According to r2SCAN meta-GGA, the (10-10) face of hexagonal MnPtGa in P6_3/mmc, #194 (2 Mn termination above PtGa) has a work function of 3.84 eV.

According to r2SCAN meta-GGA, the (11-22) surface of hP16-WB3 in P63/mmc (ending in 3 B over 2 W) has a work function of 4.83 eV.